Computed values

- ordered In0.75Al0.25Sb (space group I-42m), self-trapped hole: r²SCAN+rVV10 (remark: no self-trapped carrier was found) stabilisation energy of the self-trapped state 0.00 eV